We ran LAK on r²SCAN geometries on a Zn atom (bonded to 4 O; 3.33 Å from the defect) at interstitial H (charge +1; as a hydroxyl; nearest metals Zn at 2.3 Å, Zn at 2.3 Å, Zn at 2.5 Å, Zn at 2.6 Å and Zn at 2.6 Å) in gallium zinc oxide (amorphous, 1 Ga per 5 Zn) (remark: such values missed their lab check; a learned potential made the glass) and found that its C_Q(⁶⁷Zn) is 24.2 MHz. When Ti on Ga's site in luzonite Ga3AlAs4 [P-43m] (an ordered alloy, with the pure elements as reservoirs) is calculated with HSE06 (remark: a hybrid suits this metal reservoir poorly; not checked against measurements), the defect formation enthalpy with the Fermi energy at midgap is 0.28 eV, the q minimizing the formation energy E_f(q) at EF = Eg/2 above the VBM is 0.00 e, the ΔEf(q = +1) with the Fermi energy at the VBM is -0.07 eV, the ΔEf(q = 0) with the Fermi energy at the VBM is 0.28 eV and the ΔEf(q = -1) with the Fermi energy at the VBM is 1.60 eV. We ran HSE06 on Te on O's site in monoclinic HfO2 [P21/c] (charge +1, spin 1/2, on the O site with 3 Hf at a mean 2.08 Å, about C1 symmetry, nucleus: Te with 2 O at 2.43 to 2.63 Å and 4 Hf at 2.58 to 2.93 Å, part of the defect and with the most spin) (remark: this charge is never the stable one) and found that its local spin population from Voronoi analysis is 0.469 electrons, its l = 0 projected spin population in the atom's PAW sphere is 0.012 electrons, its atomic p spin population ρp (PAW sphere) is 0.433 electrons and its d contribution to the site's PAW-sphere spin magnetisation is 0.019 electrons. When interstitial H near the interface of SiO2 on relaxed Si0.25Ge0.75(001) (0.6 Å into the Si0.25Ge0.75 from interface 2, bonded to 2 Si at charge +1, bonded to 1 Si at charge -1) is calculated with HSE06 (remark: one site in one model; its rebonding leaves an atom further out short of a bond), the integrated spin density in charge state 0 is 1 μ_B, the shortest interatomic distance from the H atom to a bonded neighbour, Si, charge state 0 is 1.500 Å, the IAO charge of the H atom, charge state 0 is -0.14 e and the highest Hirshfeld atomic spin density, on Ge, q = 0 is 0.47 μ_B. When the band of the N-C stretch of CH3 bonded to N (mixed with the C-C stretch of CH3 bonded to C; the 3rd highest in wavenumber of 3 such; 2 modes per cell) at the reacting site after the step N-H* + Hf(NEtMe)4 → N-Hf(NEtMe)3* + HNEtMe on β-Si3N4(0001) with 6.0 NH2/nm² and 6.0 NH/nm² (in-plane cell area of 1.5 nm²) is calculated with rev-vdW-DF2 (remark: not checked against measurements; the product may have lower forms), the out-of-plane IR intensity per cell is 3.1 km/mol. We ran PW6B95-D3(BJ)//ωB97X-D3(BJ) on the gas-phase reaction SnCl4 + HBr → SnBrCl3 + HCl and found that its enthalpy of reaction at 298 K is -15.2 kJ/mol. When an O atom (bonded to 2 In and 1 Ga; 3.68 Å from the defect) at an O vacancy holding one H (charge -1; as H on metal; the missing O was bonded to 4 In; nearest metals In at 1.9 Å, In at 1.9 Å, In at 2.2 Å, In at 2.7 Å and In at 3.9 Å) in amorphous In-Ga-Zn oxide (In:Ga:Zn = 4:1:1) is calculated with LAK on r²SCAN geometries (remark: such values missed their lab check; a learned potential made the glass; it may ionize in a larger cell; metals trap two of the electrons, and in HSE06 such forms are almost never as stable as charge +1), the ¹⁷O quadrupolar coupling constant C_Q is 5.57 MHz. We ran HSE06-D3(BJ)//r²SCAN+rVV10 on the reaction O-W(NtBu)2(NMe2)* + OH → O-W(NtBu)2(OH)* + NMe2 (ligand's substitution by a radical; following O-H* + W(NtBu)2(NMe2)2 → O-W(NtBu)2(NMe2)* + HNMe2; the grafted W is bonded to one O of the surface) on SiO2(101) surface (α-cristobalite) bearing 4.9 OH/nm² as single silanols (A = 1.63 nm² per surface cell) (remark: not checked against measurements; the surface has already gained unpaired spins) and found that its ΔE_ads before reaction (negative if bound) is -1.66 eV. When an I substitutional in cubic diamond (carbon) (in the q = +1 charge state) is calculated with r²SCAN + T-matrix (remark: not checked against measurements), the minimum resonant phonon-scattering frequency, sharp or broad, from the phase shifts δ(ω) is 5.9 THz. We ran PBEsol ΔSCF on r²SCAN+rVV10 geometries on a surface Ti atom (bonded to 5 O, and to O of the adsorbate; 1.6 Å below the adsorbate-free surface's top heavy atom) beside intact adsorbed O3 on anatase TiO2(001) hydroxylated to 4.7 terminal OH groups/nm² (coverage 0.78 × 10¹⁴ cm⁻²) (remark: the real surface's full reconstruction is left out; its calibration, in a metal, may not carry over; less sure for a transition metal in a compound) and found that its Ti 2p3/2 BE (vs. E_vac of the adsorbate-free surface, one-point calibration to experiment) is 463.03 eV. We ran optB88-vdW//rev-vdW-DF2 on SiH2I adsorbed on a Co/Si-terminated CoSi(100) slab already carrying 1.3 iPr-amd per nm² (1.56 nm² cell, iPr-amd: N,N'-diisopropylacetamidinate) (remark: the same calculation in rev-vdW-DF2 missed its lab check on clean surfaces) and found that its ΔEf (vs. SiH4(g), HI(g), H2(g)) is -2.69 eV. When Sn on Y's site in cubic Y2O3 [Ia-3] (on the Y site with 6 O neighbours at a mean 2.28 Å, net spin 0 μB at charge +1 and 1 μB at charge 0) is calculated with r2SCAN (remark: one charge is never the lowest (negative U); such values missed their lab check), the reorganization energy in charge state +1, from the optimized geometry of charge state 0 is 1.41 eV, the Huang–Rhys factor in charge state +1, starting from the geometry of charge state 0 is 24, the energy of the effective phonon mode at charge +1, 1D configuration coordinate for the +1/0 transition is 55 meV and the energy of the effective phonon mode at charge 0, 1D configuration coordinate for the +1/0 transition is 41 meV. When a native Si interstitial in 4H-carborundum [P63mc] (4H polytype, charge +1, spin 1/2, about C1 symmetry, nucleus: C with 5 Si at 1.86 to 2.04 Å, 2.0 Å from the atom with the most spin) is calculated with DD-PBE0 on HSE06 geometries (remark: this charge is never the stable one; probably depends on the cell's size; sensitive to the k-mesh), the local spin population from Voronoi analysis is 0.026 electrons. We ran r²SCAN+rVV10//rev-vdW-DF2 on the reaction Al(CH3CH(CH2)CH3)* + H* → Al* + CH3CH(CH3)CH3* on Al-terminated D023-ZrAl3(110) (remark: this method puts whole depositions too far uphill) and found that its surface reaction energy ΔE, each adsorbate in its own cell is -0.13 eV. When monoclinic (P21/c) Hf0.5Zr0.5O2 with Mg on 3.12% of the cation sites and compensating vacancies on 1.56% of the O sites (clamped to the polar phase's (001) plane at +3% biaxial strain, in its own lowest orientation, one quasi-random Zr16Hf15MgO63 cell) is calculated with HSE06 on r²SCAN+rVV10 geometries (remark: not checked against measurements), the relative energy (polar Pca2_1 film = 0) is -123.2 meV per formula unit. When a N-for-O substitution in rhombohedral lanthanum aluminium oxide is calculated with r2SCAN, the Bader charge of the N atom in charge state +3 is -0.46 e, the Bader charge of the N atom in charge state +1 is -1.18 e, the Bader charge of the N atom in charge state 0 is -1.60 e and the Bader charge of the N atom in charge state -1 is -2.07 e. We ran r2SCAN on C on Si's site next to interstitial F in diamond cubic Si [Fd-3m] (net spin 1 μB at charge 0 and 0 μB at charge -1, in a metastable form at charge -1) (remark: one charge is never the lowest (negative U); one charge would lose its carrier to a band; such energies were too low in their lab check) and found that its vertical emission energy for radiative capture of a hole by the defect in charge state -1 is 0.74 eV. We ran RPBE//r²SCAN+rVV10 on the etch step (*Ge)3GeF + MeOH(g) → (*Ge)3Ge(OCH3) + HF(g) (MeOH replacing F) on (111) surface of germanium with one F atop every top-layer Ge atom (surface area of 1.25 nm² per cell) (remark: not checked against measurements) and found that its adsorption energy of the reactant in the initial state, negative when bound is 0.10 eV, its overall reaction energy, separated reactants to separated products is 0.21 eV, its reaction energy to the adsorbed products, referenced to the separated reactants, excluding desorption is 0.27 eV and its E_des(product) is -0.06 eV. We ran LAK on r²SCAN geometries on an O atom (bonded to 3 In; 3.70 Å from the defect) at an O vacancy holding two H (charge +2; as one H on metal and a hydroxyl; the missing O was bonded to 4 In; nearest metals In at 2.1 Å, In at 2.3 Å, In at 2.3 Å, In at 2.7 Å and Zn at 3.7 Å) in indium zinc oxide (amorphous, 2 In per 1 Zn) (remark: such values missed their lab check; a learned potential made the glass) and found that its ¹⁷O quadrupolar coupling constant C_Q is 5.09 MHz. When a Sc-for-Ga substitution in IGZO (ZnInGaO4) [R3m] (ordered structure, neutral defects at 1 × 10²⁰ cm⁻³, 300 K, RTA) is calculated with HSE06 (partly with r²SCAN force constants) + T-matrix and Boltzmann transport (remark: the same calculation in r2SCAN missed its lab check; the real, disordered material conducts heat much less well), the phonon mean free path (MFP) at which cumulative κ reaches 50% of the total is 150 nm. When a Ga atom (bonded to 5 O at 1.83 to 2.03 Å) in amorphous Ga2O3 (non-defective cell, melt-quench realization 5) is calculated with LAK on r²SCAN geometries (remark: such values missed their lab check; a learned potential made the glass), the ⁷¹Ga QCC (C_Q) is 14.4 MHz. We ran HSE06 on O-deficient, Eu-doped monoclinic ZrO2 (P21/c), 6.25% of cation sites holding Eu and 1.56% of O sites empty for charge neutrality (fully relaxed, single Zr30Eu2O63 SQS) (remark: not checked against measurements) and found that its smallest of the three pseudocubic lattice parameters is 5.189 Å, its middle pseudocubic lattice parameter is 5.210 Å and its long-axis lattice parameter of the pseudocubic cell is 5.353 Å. When W on Ga's site with added H near the interface of amorphous Al2O3 on amorphous InGa3Zn2O8 (6.4 Å into the amorphous InGa3Zn2O8 from interface 1) is calculated with HSE06 (remark: one site in one model; includes a wider rearrangement of the stack; an unsure charge correction; not checked against measurements), the binding energy versus interstitial H 5.5 Å into amorphous InGa3Zn2O8, positive if bound, p-type limit with EF at the a-InGa3Zn2O8 VBM is 0.26 eV, the H binding energy relative to interstitial H 5.5 Å into a-InGa3Zn2O8, positive if bound, EF at midgap of a-InGa3Zn2O8 is 0.26 eV and the binding energy of H relative to interstitial H at 5.5 Å into the amorphous InGa3Zn2O8, positive for bound, EF at the a-InGa3Zn2O8 CBM is 0.47 eV. We ran r²SCAN+rVV10 on a 3-atom Nb cluster on bare TiN(111), ending in Ti (lowest form found, unreacted with the surface) (remark: this method missed its lab check; the slab's magnetism may be an artefact) and found that its E_f/atom, referenced to the bulk metal is 0.92 eV and its mean adsorption energy per atom relative to free atoms (positive = exothermic) is 5.84 eV.